DFT results

formula & symmetry & method & shear modulus [GPa] & Young's modulus [GPa] \\
\hline
GdRh$_{5}$H$_{3}$ & #187 & r²SCAN & 58 & 156 \\
barium magnesium carbonate & #167 & r²SCAN & 29 & 76 \\
tetragonal SrGd₂TlN & P4/mmm & r²SCAN & 52.5 & 126 \\
Ti$_{15}$Ga$_{2}$Sn$_{3}$ & #8 & GGA-PBE & 31 & 84 \\
aluminum selenide & #9 & r²SCAN & 23 & 56 \\
Eu2Pt2Cd & Immm & r²SCAN & 29 & 77 \\
Hf2Zr2In & Cmmm & r²SCAN & 56 & 143 \\
Na$_{3}$AgAu$_{2}$Bi$_{2}$ & #12 & r2SCAN+rVV10 & 16 & 42 \\